Computed values

a free-standing (11-20) film of 9 cation layers cut from hexagonal (P-3m1) La2O3, indexed on a 3.9 × 3.9 × 6.1 Å cell, bare / r²SCAN+rVV10 (remark: this method missed its lab check) / surface relaxation of the metal-layer spacing d_1,2 compared with the bulk crystal (first layer outermost, mean of both surfaces): -5.3 % / surface relaxation of the metal-layer spacing d_2,3 compared with the bulk crystal (first layer outermost, mean of both surfaces): 2.5 % / surface relaxation of the metal-layer spacing d_3,4 compared with the bulk crystal (first layer outermost, mean of both surfaces): -0.3 % / surface relaxation of the metal-layer spacing d_4,5 compared with the bulk crystal (first layer outermost, mean of both surfaces): 0.2 %
unsupported 5-cation-layer slab model of the (111) surface of cubic fluorite CeO2 (Fm-3m), 3 substitutional (NH)_O per 51 Å² of each surface / r²SCAN+rVV10 (remark: not checked against measurements) / surface relaxation of the metal-layer spacing d_1,2 compared with the bulk crystal (first layer outermost, mean of both surfaces): -0.3 % / surface relaxation of the metal-layer spacing d_2,3 compared with the bulk crystal (first layer outermost, mean of both surfaces): 0.0 %